Computed values

* rhombohedral TiMg2GeO6 [R3], Ti_Mg^{×} (site 1 of 2), 40-atom cell: PBEsol net spin moment of the cell 2.001 μB, largest spin moment on one atom 0.752 μB
* hexagonal AlBNP [P-6m2], v_P^{×}, under +1.5% of biaxial strain in the (0001) plane (on the ordered crystal's own axes), 48-atom cell: PBE+D3(BJ) net spin moment of the cell 1 μB, largest spin moment on one atom 0.303 μB
* α-Al2O3 [R-3c], v_Al^{×}, 40-atom cell: PBEsol net spin moment of the cell 3 μB, largest spin moment on one atom 0.357 μB
* GeSc2Te4, Ga_Ge in a sheet, 1 in 4: PBEsol (remark: doubtful) net spin moment of the cell 0.379 μB, largest spin moment on one atom 0.047 μB
* tetragonal ZrO2 [P42/nmc], v_Zr^{×}, 24-atom cell: rSCAN net spin moment of the cell 4 μB, largest spin moment on one atom 0.681 μB
* cubic Na3OCl [Pm-3m], Se_Cl, 1 in 8: PBE+D3 net spin moment of the cell 1 μB, largest spin moment on one atom 0.226 μB
* CdPbTe2, v_Pb^{×} in a sheet, 36-atom cell: PBE (remark: doubtful: the moment doesn't fit the electron count, so bands are partly filled on this k-mesh) net spin moment of the cell 0.998 μB, largest spin moment on one atom 0.108 μB
* InSb-I, Sb_In^{×}, 32-atom cell: LAK net spin moment of the cell 0.069 μB, largest spin moment on one atom 0.008 μB
* GaAl2Sb3 [P3m1], Si substituting for Ga (site 1 of 2), 1 in 6: B3LYP (remark: doubtful) net spin moment of the cell 0.003 μB, largest spin moment on one atom 0.000 μB
* rhombohedral graphite (C), H_i^{×}, under -0.75% of biaxial strain in the (0001) plane, 32-atom cell: LDA (remark: doubtful) net spin moment of the cell 0.401 μB, largest spin moment on one atom 0.018 μB
* cubic Ge3N4 [I-43d], N_i^{×}, 28-atom cell: mBJ net spin moment of the cell 1 μB, largest spin moment on one atom 0.415 μB
* orthorhombic MnSeO4 [Cmcm], v_Mn^{×}, 36-atom cell: RPBE (remark: not the ground state) net spin moment of the cell 23 μB, largest spin moment on one atom 4.242 μB
* delafossite LaCuO2 [R-3m], neutral La-on-Cu antisite, 32-atom cell: r2SCAN (remark: doubtful) net spin moment of the cell 0.222 μB, largest spin moment on one atom 0.014 μB
* Sb2Se3, Ge_Sb (6-fold site) in a sheet, 12.5% Ge: HSE06 (remark: doubtful: the k-mesh, or the interpolation on it, may be too coarse) net spin moment of the cell 0.997 μB, largest spin moment on one atom 0.176 μB
* monoclinic YLa5O9 [Cm], F_O (site 1 of 9), 1 in 18: r2SCAN net spin moment of the cell 1 μB, largest spin moment on one atom 0.034 μB
* vacancy-ordered double perovskite HfCs2Cl6, S_Cl, 1 in 24: vdW-DF-cx net spin moment of the cell 1 μB, largest spin moment on one atom 0.823 μB